HSE06 predicts that Ca1 Ir1 O6 Pt1 [P312, no. 149] has a calculated energy gap of 1.12 eV.
HSE06 gives ordered AlP0.5As0.5 [Pmc21, no. 26] (at 4 GPa) a calculated energy gap of 2.35 eV.
HSE03+SOC gives Ir2 Ru1 W1 [Amm2, no. 38] a calculated energy gap of 0.00 eV.
HSE06 gives Pt1 Rb2 S2 [Immm, no. 71] a calculated energy gap of 2.39 eV.